Computed values

crystal, space group, functional, volume per atom [Å³ per atom]
Nb2MoSi3Ge3, #5, PBEsol, 14.8